r2SCAN+rVV10 run on HfO2:Si,Sn (6.25 and 6.25 cat%, respectively) in the monoclinic P21/c phase, cell and ions relaxed to zero stress, single Hf28Si2Sn2O64 SQS cell finished: mean Born effective charge of Si = 4.26 e, mean Born effective charge of Hf = 5.09 e, mean Born effective charge of Sn = 4.51 e, mean Born effective charge of O = -2.50 e